{"formula": "tetragonal VAgZn6", "sg": "P4/mmm, #123", "xc": "PET-MAD-S 1.6 (machine-learned potential)", "remark": "doubtful: it relaxed to a cell whose proportions differ from the given one's by over 8%", "shear modulus (VRH average) [GPa]": 33.79, "Young's modulus (Voigt–Reuss–Hill average) [GPa]": 91.17, "elastic modulus C11 [GPa]": 132.7, "elastic modulus C12 [GPa]": 77.44, "elastic modulus C13 [GPa]": 90.69, "elastic modulus C33 [GPa]": 123.5}
{"formula": "triclinic HgGaCl4", "sg": "P-1, #2", "case": "+2.4% uniaxial deformation along [100]", "xc": "DFT-LDA", "volume [Å³ per atom]": 23.9}
{"formula": "C22H8S6", "sg": "P-1", "xc": "r²SCAN+D3(BJ)", "remark": "without LO-TO splitting", "highest Γ-point phonon frequency [1/cm]": 3205}
{"formula": "hexagonal zirconium ruthenium phosphide", "case": "(11-20) in-plane biaxial strain of -1%", "xc": "GGA-PBEsol", "remark": "doubtful: the average over energy may be far from the value at the Fermi level itself, and can even change the other way", "average DOS within approximately ±0.2 eV of the Fermi level [states/eV per atom]": 0.623}
{"formula": "trigonal Al3B5N5As3", "sg": "P3m1, #156", "xc": "mBEEF", "volume [Å³ per atom]": 11.0}
{"formula": "rhombohedral RhBO3", "sg": "R-3c, #167", "xc": "TM", "calculated minimum direct band gap [eV]": 1.455}
{"formula": "Mn2CdGa", "sg": "P4/mmm", "xc": "r²SCAN", "remark": "doubtful", "volume [Å³ per atom]": 16.4}
{"formula": "tetragonal CoCuO4", "sg": "I4_1md, #109", "case": "at a pressure of 16 GPa", "xc": "DFT-LDA", "net magnetic moment μ [μ_B/atom]": 0.24}
{"formula": "rhombohedral CdIn4P4S", "sg": "R3m, #160", "case": "(0001) in-plane biaxial strain of +1%", "xc": "PBEsol+D3", "electron band mass [mₑ]": 0.05}
{"formula": "trigonal PbMg2Se2Te", "sg": "P3m1, #156", "xc": "r²SCAN0", "calculated minimum direct band gap [eV]": 2.976}
{"formula": "tetragonal Sc3Cu4", "sg": "I4/mmm, #139", "xc": "DFT-LDA", "net magnetic moment μ [μ_B/atom]": 0.00}
{"formula": "delta-Pd2Al3", "sg": "P-3m1", "xc": "GGA-PBEsol", "formation energy per atom [eV/atom]": -0.79}
{"formula": "monoclinic Cu4ScInAl2S4Se4", "sg": "C2, #5", "case": "(100) in-plane biaxial strain of +1%", "xc": "HSE", "calculated band gap [eV]": 2.10}
{"formula": "tetragonal CsNa2VSe4", "sg": "I-42m, #121", "xc": "PET-MAD-S 1.6+D3(BJ) (machine-learned potential)", "elastic modulus C44 [GPa]": 4.75, "polycrystalline Poisson's ratio ν (Hill average)": 0.343, "longitudinal wave velocity of the polycrystalline aggregate [km s⁻¹]": 2.989, "shear sound speed (polycrystalline) [km s⁻¹]": 1.461, "θD from elastic constants [K]": 155.9}
{"formula": "ZrMnPt2", "sg": "Pmmm", "case": "+1% biaxial strain in the (001) plane", "xc": "PET-OMat-S (machine-learned potential)", "remark": "not the ground state", "strain energy [meV atom⁻¹]": 1.627, "average of the two in-plane principal stresses (tension taken as positive) [GPa]": 1.624}
{"formula": "KNaBa2Br6", "sg": "R3", "xc": "BLYP", "remark": "doubtful", "hole conductivity effective mass (directional harmonic mean) [mₑ]": 1.797}
{"formula": "PtV2S6", "sg": "C2/m", "case": "at 6 GPa", "xc": "r²SCAN+D3(BJ)", "a [Å]": 11.03, "b [Å]": 3.006, "lattice parameter c [Å]": 9.306, "mass density [g/cm3]": 5.720, "average nearest-neighbor distance [Å]": 2.324, "shortest V–neighbor distance in the first coordination shell [Å]": 2.331}
{"formula": "Mn2CoPtNi2", "sg": "P4mm", "xc": "HSE", "average DOS within approximately ±0.2 eV of the Fermi level [states/eV per atom]": 0.223, "spin polarisation in the vicinity of the Fermi level [%]": -13.73, "highest spin moment of any atom [μB]": 3.871}
{"formula": "orthorhombic PInO3", "sg": "Pnma, #62", "xc": "r²SCAN", "bulk modulus B0 [GPa]": 115}
{"formula": "tetragonal Fe5Ga", "sg": "P4/mmm, #123", "case": "at the lattice parameters of Fe5Si", "xc": "r²SCAN", "average DOS within approximately ±0.2 eV of the Fermi level [states/eV per atom]": 0.551, "spin polarisation in the vicinity of the Fermi level [%]": -47.26, "shear modulus (VRH average) [GPa]": 71.64, "Young's modulus (Voigt–Reuss–Hill average) [GPa]": 191.2, "elastic modulus C11 [GPa]": 226.9, "elastic modulus C12 [GPa]": 184.0}
{"formula": "tetragonal NaMoIn2F6", "sg": "I4/mmm, #139", "xc": "HSE", "highest spin moment of any atom [μB]": 2.595}
{"formula": "SrMg3PbN4", "sg": "P1", "case": "Cm order with 46% unlike pairs", "xc": "B1WC", "remark": "doubtful: a label or description may not fit the structure that was computed", "calculated band gap [eV]": 1.47}
{"formula": "hexagonal RbPbBi", "sg": "P6_3mc, #186", "case": "(11-20) in-plane biaxial strain of +2%", "xc": "r²SCAN", "volume [Å³ per atom]": 43.9}
{"formula": "tetragonal K2CdSiS4", "sg": "I-42m, #121", "xc": "GGA-PBEsol", "remark": "doubtful: the cell is unstable against strain in DFT", "elastic modulus C11 [GPa]": 40.12, "elastic modulus C12 [GPa]": 34.23, "elastic modulus C13 [GPa]": 25.05, "elastic modulus C33 [GPa]": 77.35, "elastic modulus C44 [GPa]": -19.49}
{"formula": "tetragonal AlRuNi2C", "sg": "P4/mmm, #123", "xc": "PBEsol+DMFT", "largest persistent d-electron local moment in the paramagnet [μB]": 0.110, "max. instantaneous d moment [μB]": 1.487, "m*/m_band": 1.212}
{"formula": "tetragonal Fe6GaCd", "sg": "P4/mmm, #123", "case": "at the lattice parameters of Fe6GaIn", "xc": "r²SCAN+SOC", "average DOS within approximately ±0.2 eV of the Fermi level [states/eV per atom]": 0.645, "highest spin moment of any atom [μB]": 2.770, "highest atom-resolved orbital moment mL in absolute value [μB]": 0.053}
{"formula": "hexagonal UPtIn", "sg": "P-62m, #189", "xc": "HSE", "average DOS within approximately ±0.2 eV of the Fermi level [states/eV per atom]": 0.335, "spin polarisation in the vicinity of the Fermi level [%]": 9.77, "highest spin moment of any atom [μB]": 2.003}
{"formula": "Zr4AuCu", "sg": "I422", "xc": "OFR2", "average DOS within approximately ±0.2 eV of the Fermi level [states/eV per atom]": 1.302}
{"formula": "rhombohedral CsNa2Au3Sb2", "sg": "R-3m, #166", "xc": "HSE", "calculated band gap [eV]": 0.90}
{"formula": "orthorhombic Ti6TaAl5", "sg": "Cmmm, #65", "xc": "r²SCAN", "mass density [g/cm3]": 5.130, "average nearest-neighbor distance [Å]": 2.713, "a [Å]": 4.510, "b [Å]": 13.61, "lattice parameter c [Å]": 6.362, "mean distance between the tantalum site and the 14 closest atoms [Å]": 2.923}
{"formula": "monoclinic ordered La2Ru2Al0.5Ga0.5", "sg": "C2, #5", "case": "(100) in-plane biaxial strain of +1.2%", "xc": "r²SCAN", "volume [Å³ per atom]": 22.4}
{"formula": "Ti3NO2", "sg": "P-3m1", "xc": "r²SCAN", "mass density [g/cm3]": 5.434, "average nearest-neighbor distance [Å]": 2.107, "a [Å]": 2.966, "lattice parameter c [Å]": 7.605, "mean distance between the nitrogen site and the 6 closest atoms [Å]": 2.055}